DFT results

## rhombohedral ScSnO2 in R-3m, rhombohedral, neutral interstitial tin, 28-atom cell, from the pure elements
r2SCAN+SOC results
remark: doubtful: it includes the strain energy of another functional's geometry
formation energy: 3.69 eV

## orthorhombic MoPt3 in Pmmm, orthorhombic, (110) surface plane, 6.8 Å film
DFT (PBEsol) results
surface energy: 2.13 J/m2

## rhombohedral PuB2C in R-3m, rhombohedral
BEEF-vdW results
density of states within about 0.4 eV of the Fermi level: 1.242 states/eV per atom
spin polarisation near the Fermi level: 81.11 %
largest spin moment on one atom: 4.851 μB

## cubic TiAuZn2 in F-43m, cubic, (110) surface plane, 8.8 Å film
r2SCAN+SOC results
remark: doubtful: it includes the strain energy of another functional's geometry
surface energy: 1.33 J/m2

## trigonal SrMgZn2Ge2 in P-3m1, trigonal
DFT (PBEsol) results
volume: 20.2 Å³/atom

## monoclinic Ti6RhNi5 in C2/m, monoclinic, (100) surface plane, 19.1 Å film
BEEF-vdW results
remark: doubtful: it includes the strain energy of another functional's geometry
surface energy: 1.87 J/m2

## trigonal Co3AuSn2 in P-3m1, trigonal, (10-10) surface plane, 7.5 Å film
HSE06 hybrid DFT results
remark: doubtful: it includes the strain energy of another functional's geometry
surface energy: 0.34 J/m2

## tetragonal Hf3ZrO8 in P-42m, tetragonal
r2SCAN meta-GGA results
volume: 11.0 Å³/atom

## purple plague (AuAl2), sodium-for-aluminum substitution, 3.12% Na
HSE06 hybrid DFT results
remark: doubtful
density of states within about 0.4 eV of the Fermi level: 0.309 states/eV per atom

## tetragonal SrMg2Zn2 in I4/mmm, tetragonal
optB88-vdW results
density of states within about 0.2 eV of the Fermi level: 0.606 states/eV per atom

## CuAl7 in P4/mmm, Au substituting for Cu, 1 in 4
r2SCAN meta-GGA results
lattice constant a: 3.959 Å
lattice constant c: 7.893 Å
mean distance from the doped site to its 12 nearest neighbours: 2.811 Å
change in volume per atom: 1.177 %

## hexagonal Au2Sb in P6_3/mmc, hexagonal
rev-vdW-DF2 results
calculated band gap: 0.00 eV

## orthorhombic Ba3SrBi2S in Immm, orthorhombic
r2SCAN+SOC results
volume: 42.8 Å³/atom

## tetragonal YRh4Ge2 in P4_2/mnm, tetragonal, (001) surface plane, 5.8 Å film
DFT (PBEsol) results
work function: 4.50 eV

## monoclinic Ga3Al3Sb2PAs3 in Cm, monoclinic
HSE06 hybrid DFT results
calculated band gap: 1.54 eV

## WO3 in P4/nmm, Fe substituting for W, 12.5% Fe
DD-RSH-CAM results
remark: doubtful: the moment doesn't fit the electron count, so bands are partly filled on this k-mesh
calculated widest gap near the Fermi level: 1.192 eV
calculated gap between filled and empty levels: 0.000 eV
net spin moment of the cell: 3.5 μB
largest spin moment on one atom: 1.636 μB
expt.: undoped WO3 (γ, monoclinic I): band gap 2.6 eV (298 K)

## monoclinic Ca2Ag2Al3 in C2/m, monoclinic, cadmium-for-silver substitution, 1 in 12
DFT (PBEsol) results
density of states within about 0.4 eV of the Fermi level: 0.483 states/eV per atom

## ZnGa2GeO6 in P-3m1, neutral Ge-on-Ga antisite, 40-atom cell, from the pure elements
vdW-DF-cx results
remark: doubtful: it includes the strain energy of another functional's geometry
formation energy: 1.79 eV

## Zr3IrNi2Zn3 in P-62m
SevenNet-l3i5 (machine-learned potential) results
formation energy: -0.52 eV/atom

## tetragonal TaNb2 in I4/mmm, tetragonal, (001) surface plane, 9.8 Å film
r2SCAN+SOC results
work function: 3.61 eV

## tetragonal Ca8BiSb5 in I-4, tetragonal
r2SCAN meta-GGA results
lattice constant a: 9.512 Å
lattice constant c: 9.477 Å

## orthorhombic Sn3ZnO4 in Amm2, orthorhombic, two-dimensional crystal, 1 layer
BEEF-vdW results
remark: doubtful: it includes the strain energy of another functional's geometry
formation energy: -1.22 eV/atom

## trigonal Hg2ZnTe3 in P3m1, trigonal, (11-20) surface plane, 4.5 Å film
r2SCAN+D3(BJ)-ATM results
ionization potential: 5.33 eV

## monoclinic Ga6PAs5 in C2, monoclinic, (100) surface plane, 11.9 Å film
r2SCAN meta-GGA results
surface energy: 0.72 J/m2